First-principles data

Within DFT-LDA, Si1 Sn1 [P6$_3$mc] is found to have a Debye temperature from elastic constants of 338.4 K.
Within DFT (PBEsol), Hf1 S2 Se2 Sn1 [Cm] (under biaxial strain of +0.8% in the (001) plane) is found to have an a-axis length of 12.91 Å, a lattice constant b of 7.539 Å, a c of 7.315 Å, a mass density of 5.846 g/cm³, a ⟨d$_{NN}$⟩ of 2.582 Å and a min. S–1NN distance of 2.486 Å.
Within r²SCAN+rVV10, MoCrS4 [P-6m2] (-1.2% biaxial strain in the (0001) plane) is found to have a cell volume per atom of 16.9 A^3/atom.
Ba2 O6 Sn1 Ti1 [P4/mmm] (lattice fixed to that of Pb$_2$SnTiO$_6$) was studied in DFT (PBEsol), where its ⟨d$_{NN}$⟩ equals 2.150 Å and its first-shell ⟨d⟩ at the Ba site equals 2.835 Å.
Fe1 La2 O6 Sc1 [P4/mmm] (under 3 GPa) was studied in DFT-LDA, where its total magnetic moment per atom equals 0.22 μB per atom.
As6 Ga5 In1 [R3] was studied in PBEsol+D3 (remark: doubtful: it includes the strain energy of another functional's geometry), where its formation enthalpy equals -0.29 eV atom⁻¹.
O8 Si1 Sn3 [R$\bar{3}$] was studied in SevenNet-0 (machine-learned potential), where its incompressibility equals 216 GPa.
B2 AgMg [Pm-3m] was studied in PET-OMAD-S (machine-learned potential), where its G$_H$ equals 27.14 GPa, its Hill Young's modulus E$_H$ equals 71.73 GPa, its elastic modulus C$_{11}$ equals 80.31 GPa, its elastic modulus C$_{12}$ equals 60.41 GPa, its elastic modulus C$_{44}$ equals 51.66 GPa and its Poisson's ratio (Voigt–Reuss–Hill average) equals 0.322. As measured, AgMg (Pm-3m) has a C11 of 83.8 GPa (beta', single crystal, 300 K), a C12 of 56 GPa (B2, single crystal, 298 K) and a C44 of 47.55 GPa (beta', single crystal, 300 K).